First-principles data

SrRhGe3 (I4mm) by AM05 → mean density of states in a window of roughly ±0.2 eV centred on EF 0.347 states/eV per atom